Compound, Space group, Method, Result
SnGe2SiO8, "Pm, #6", MACE-MPA-0 (machine-learned potential), Hill shear modulus 127.4 GPa; aggregate Young's modulus Y (VRH) 318.4 GPa; highest zone-center phonon frequency of the computed cell 820.6 cm-1
Si3Ge, "P-4m2, #115", GFN1-xTB (tight binding), Hill shear modulus 42.94 GPa; aggregate Young's modulus Y (VRH) 109.5 GPa; enthalpy of mixing ΔH_mix with respect to pure Fd-3m silicon and Fd-3m germanium -71.80 meV atom⁻¹; polycrystalline Poisson's ratio ν (Hill average) 0.275; longitudinal wave speed cL in a polycrystal 6.919 km/s; vt (polycrystal) 3.856 km/s